Crystal & Case & Theory & Remark & Result \\
\hline
beta-silicon nitride & complex of a B dopant on a Si site and a Ge dopant on a Si site (BSi–GeSi), charge 0, spin 1/2, about Cs symmetry, nucleus: N with 1 B at 1.69 Å, 1 Si at 1.81 Å and 1 Ge at 1.89 Å, with the most spin & r2SCAN on HSE06 geometries & - & quadrupolar coupling constant C$_Q$ for nitrogen-14 2.37 MHz; integrated spin magnetization in the atom's Voronoi volume 0.685 electrons \\
α-Ga$_2$O$_3$ (R-3c) with a 3.12% Ta fraction on the Ga sublattice (1.3×10²¹ cm⁻³) & periodic array of neutral dopants, undoped r2SCAN lattice, site symmetry 1, no SOC & LAK on r2SCAN geometries & not checked against measurements; another form is close in energy, and other methods may prefer it & lowest min.-spin Ta d-level centroid in the CB, E − E$_{VBM}$ 5.71 eV; lower band edge of the lowest minority-channel Ta d resonance in the conduction band with respect to the VBM 5.61 eV; minority-spin lowest Ta d band top in the conduction band, referenced to the valence band maximum 5.96 eV; filling of the lowest minority-spin Ta d level in the conduction band 0.0 %; localization on Ta of the lowest minority-spin Ta d level in the CB 65 % \\